First-principles data

Task: estimate the GGA-PBEsol result for Al₂Ca₄N (space group I4₁/amd) (remark: without LO-TO splitting).
Answer: top optical phonon 412 cm-1

Q: What does PET-OMat-S+D3(BJ) (machine-learned potential) give for InSbS (space group C2/m) (remark: without LO-TO splitting)?
A: The top optical phonon is 269 cm-1.

Task: estimate the GGA-PBEsol result for In₄Rh₃ (space group R-3m) (remark: without LO-TO splitting).
Answer: top optical phonon 195 cm-1

Task: estimate the PET-OMat-S (machine-learned potential) result for CoPdNi2 (space group I-4m2) (remark: without LO-TO splitting).
Answer: top optical phonon 250 cm-1

Task: estimate the PET-OMAD-S (machine-learned potential) result for Ag₂Mg₄Ca (space group P4₂/mnm) (remark: without LO-TO splitting).
Answer: top optical phonon 300 cm-1

Task: estimate the PET-MAD-S 1.6 (machine-learned potential) result for Ag₃GeS₄ (space group Pmn2₁) (remark: without LO-TO splitting).
Answer: top optical phonon 341 cm-1

Task: estimate the SevenNet-l3i5 (machine-learned potential) result for Ni₂IrSc₄ (space group R-3m) (remark: without LO-TO splitting).
Answer: top optical phonon 230 cm-1

Task: estimate the GGA-PBEsol result for Al₄InAs₃Sb₂ (space group Cm) (remark: without LO-TO splitting).
Answer: top optical phonon 348 cm-1